Task: estimate the PET-OMat-S (machine-learned potential) result for CoNiCu2 (P4mm).
Answer: compression modulus 166 GPa